a-InGaZnO$_4$, Ga atom (bonded to 4 O; 3.98 Å from the defect) at interstitial H (charge -1; as H on metal; nearest metals Zn at 1.7 Å, Ga at 1.7 Å, Ga at 3.1 Å, In at 3.4 Å and In at 3.4 Å) by DFT (r2SCAN) (remark: such values missed their lab check; a learned potential made the glass; usually not the lowest form at this charge; includes a lasting rearrangement of the glass) => ⁷¹Ga quadrupolar coupling constant C_Q 11.4 MHz, asymmetry η$_Q$ of the quadrupole coupling tensor 0.73